Simulation summary

We ran rev-vdW-DF2 on *Ru(CH3) → *Ru(CH2) + *H over Ru(0001) (remark: this method puts whole depositions too far uphill) and found that its reaction energy (each species adsorbed separately) is -0.08 eV.

When the reaction MoO2I2* + Si(CH3)3* → MoO2I* + SiI(CH3)3* on Mo(110) is calculated with r²SCAN+rVV10//rev-vdW-DF2 (remark: this method puts whole depositions too far uphill; a bond is so stretched that an adsorbate may be little more than its pieces), the reaction energy (each species adsorbed separately) is 1.73 eV.